Computed values

According to PBE0-D3(BJ)//ωB97X-D3(BJ), the insertion SiH(CH3)3(g) + GeH2(g) → CH3GeH2SiH(CH3)CH3(g) (remark: the same calculation in ωB97M-V missed its lab check on activation energies) has an enthalpy barrier at 298 K with respect to the free reactants on the singlet potential energy surface of 48.9 kJ/mol.
At the r2SCAN-D4//ωB97X-D3(BJ) level, the reaction of BHCl2 with H2 to form BH2Cl and HCl in the gas phase (remark: the same calculation in ωB97M-V missed its lab check on activation energies) shows an enthalpy barrier at 298 K with respect to the free reactants on the singlet potential energy surface of 126.7 kJ/mol.